A (010) film of KO3Cl (ca. 11 Å thick, outermost oxygen exchanged for sulfur) was studied in PBEsol+D3(BJ), where its electron affinity χ equals 2.85 eV.
Within rSCAN, a sheet of rhombohedral GeBi2Te4 (R3m, rhombohedral) (2 ML) (remark: doubtful) is found to have an ionisation energy of 4.28 eV.